Simulation summary

optB88-vdW//rev-vdW-DF2 run on reaction Mo(PhMe)2(g) + 6 CH3CH2OH(g) → Mo(s) + 6 CH3CHO(g) + 7 C2H4(g) (remark: this method missed its lab check, putting depositions too far uphill) finished: ZPE-uncorrected reaction energy (electronic energies only) = 6.20 eV, reaction Gibbs energy at 200 °C with all gaseous species at partial pressures of 1 bar = 0.22 eV, reaction Gibbs energy at 300 °C with all gaseous species at partial pressures of 1 bar = -0.84 eV, reaction Gibbs energy at 400 °C with all gaseous species at partial pressures of 1 bar = -1.90 eV